DFT results

Crystal  Symmetry  Theory  Average volume per atom [A^3/atom]
tetragonal GaZr4Si  I422  r2SCAN meta-GGA  19.9
monoclinic C9H12N2O2S  P21  r²SCAN+rVV10  9.1
Cs5Tl2Br12  P-1  r²SCAN+rVV10  42.0
orthorhombic In3FeSc12  Cmmm  r2SCAN meta-GGA  22.6
monoclinic ZrSrBr6  C2/m  r²SCAN+rVV10  33.8
monoclinic Hg4Br  C2/m  r²SCAN+rVV10  26.9
tetragonal BiPd6V  P4/mmm  r2SCAN meta-GGA  15.9
monoclinic PtPd2Ba8  C2/m  r2SCAN meta-GGA  47.1
ZrCrPd14  P4/mmm  r2SCAN meta-GGA  15.2
Ba2CuAu3  Fmmm  r2SCAN meta-GGA  27.5
CmPN2  C2/c  r2SCAN meta-GGA  15.9
tetragonal SnAg4Ca5  P4/mmm  r2SCAN meta-GGA  25.6